Simulation summary

According to DFT (r2SCAN), an O atom (bonded to 1 Ga and 3 Zn at 1.85 to 2.04 Å) in amorphous Ga-Zn mixed oxide with a molar Ga-to-Zn ratio of 1:1 (pristine structure from quench run 6) (remark: such values missed their lab check; a learned potential made the glass) has a ¹⁷O quadrupole coupling constant (C_Q) of -1.83 MHz and an EFG asymmetry parameter η of 0.79. At the LAK on r2SCAN geometries level, an O atom (bonded to 2 In and 2 Zn; 3.33 Å from the defect) at an O vacancy holding one H (charge -1; as H on metal; the missing O was bonded to 1 In, 1 Ga and 2 Zn; nearest metals Ga at 1.9 Å, Zn at 2.1 Å, In at 2.4 Å, Zn at 2.6 Å and In at 3.3 Å) in amorphous indium gallium zinc oxide with an atomic ratio of In:Ga:Zn = 1:1:4 (remark: such values missed their lab check; a learned potential made the glass; it may ionize in a larger cell; metals trap two of the electrons, and in HSE06 such forms are almost never as stable as charge +1) shows a ¹⁷O quadrupole coupling constant (C_Q) of 2.42 MHz.